Computed values

We ran r²SCAN+DMFT at 600 K with no U on the anions, paramagnetic on Sr4Ti4O11 (P4/mmm) (double counting: following, bands: r2scan, kelvin: 600, wavelength: 633) and found that its lowest plasmon energy (DMFT, best-conducting or mean polarization) is 1.67 eV. We ran r²SCAN+DMFT at 600 K with no U on the anions, paramagnetic on Sc4TaN5 (C2/m) (double counting: following, bands: r2scan, kelvin: 600, wavelength: 633) and found that its lowest plasmon energy (DMFT, best-conducting or mean polarization) is 2.20 eV. We ran r²SCAN+DMFT at 600 K with no U on the anions, paramagnetic on TiTaO4 (Pmn2_1) (double counting: following, bands: r2scan, kelvin: 600, wavelength: 5000) and found that its lowest plasmon energy (DMFT, best-conducting or mean polarization) is 1.98 eV. When Ti2NbO6 (I4_1/amd) (double counting: following, bands: r2scan, kelvin: 600, wavelength: 633) is calculated with r²SCAN+DMFT at 600 K with no U on the anions, paramagnetic, the lowest plasmon energy (DMFT, best-conducting or mean polarization) is 1.76 eV.